DFT results

When a free-standing 1.02 nm diameter [110] nanowire of Cu (Fm-3m) (18 atoms per repeat) is calculated with PBEsol on rescaled r²SCAN geometries (remark: this method missed its lab check on elements' work functions), the Φ is 4.51 eV.